crystal  space group  case  functional  result
Zn₂BiSbO₆  R-3  F_O defect, 1 in 18  DFT (PBEsol)  substitution energy 0.1 eV
barium lanthanum copper sulfide (Ba₂LaCu₅S₆)  C2/m  V_S× defect (3-fold site), 42-atom cell  DFT (PBEsol)  mean outward shift of the defect site's first shell of neighbours -0.498 Å; largest shift of a host atom 1.962 Å